DFT results

crystal  symmetry  functional  remark  result
Cd2Cl6CsLi  C2/c  r²SCAN+rVV10  -  cesium electric field gradient (Vzz) 6.75 ×10²¹ V/m²; EFG asymmetry parameter η at the Cs site 0.35; absolute value of the nuclear quadrupole coupling constant of cesium 0.560 MHz; highest zero-field quadrupole resonance frequency of the Cs nuclei 0.119 MHz; lithium electric field gradient (Vzz) 0.034 ×10²¹ V/m²; EFG asymmetry parameter η at the Li site 0.43
Bi2Zr3  Pnma  r²SCAN+rVV10  -  Zr-4d N(EF) per eV per Zr atom 0.78; Bi-6s N(EF) per eV per Bi atom 0.009; Bi-6p N(EF) per eV per Bi atom 0.086
Ag2InZn  P4/mmm  r2SCAN meta-GGA  -  imaginary part of the interband dielectric function at 3 eV 6.7; imaginary part of the interband dielectric function at 5 eV 2.1
B4HoMn  Pbam  r2SCAN meta-GGA  -  total magnetization excluding 4f moments 0.00 μB per formula unit
C3Gd2N6  R-3c  r2SCAN meta-GGA  -  N 2p orbital occupancy per atom 3.9; band center ε_2p − E_VBM of occupied N states -2.85 eV
K4O8P2Pd  C2/m  r2SCAN meta-GGA  -  average electron effective mass 16.00 m_e
C10H9Cl2N3O5  P-1  r²SCAN+rVV10  -  formation energy per atom -0.41 eV atom⁻¹
CdCl6In2Mn  R-3  HSE06 hybrid DFT  -  theoretical electronic band gap 3.58 eV
Li2PtS2  Immm  r2SCAN meta-GGA  -  average electron effective mass 0.50 m_e
FeSn4Y2  Amm2  r2SCAN meta-GGA  -  average partial charge on yttrium by Bader partitioning 1.60 e; average partial charge on iron by Bader partitioning -0.29 e; average partial charge on tin by Bader partitioning -0.73 e
triiron aluminide  R-3m  r2SCAN meta-GGA  -  worst-axis ρ0λ 12.5 ×10⁻¹⁶ Ω m²; current spin polarization 51 %
HfSc2Zn  P4/mmm  r2SCAN meta-GGA  metallic, and in good metals electrons carry most of the heat  electronic thermal conductivity LσT at 300 K (Wiedemann–Franz) 8.7 W m-1 K-1; ratio of bulk to shear moduli (K/G) 1.65; longitudinal sound velocity 4.68 km/s; shear sound velocity 2.71 km/s; Debye velocity 3.01 km/s; ΘD 325 K; minimum lattice contribution to the thermal conductivity 0.74 W m-1 K-1
ORb5Tl3  Cmcm  r2SCAN meta-GGA  -  average partial charge on rubidium by Bader partitioning 0.71 e; average partial charge on thallium by Bader partitioning -0.67 e; average partial charge on oxygen by Bader partitioning -1.51 e
RhSc6Te2  P-62m  r2SCAN meta-GGA  -  mean Bader atomic volume of scandium 14.3 Å³; mean Bader atomic volume of rhodium 37.9 Å³; mean Bader atomic volume of tellurium 37.4 Å³
Au4Y3Zn4  Immm  r2SCAN meta-GGA  -  worst-axis ρ0λ 23.2 ×10⁻¹⁶ Ω m²
K2Mn2(P2O7)F2  Pbcn  r²SCAN+U  -  average partial charge on potassium by Bader partitioning 0.90 e; average partial charge on manganese by Bader partitioning 1.62 e; average partial charge on phosphorus by Bader partitioning 3.85 e; average partial charge on oxygen by Bader partitioning -1.58 e; average partial charge on fluorine by Bader partitioning -0.84 e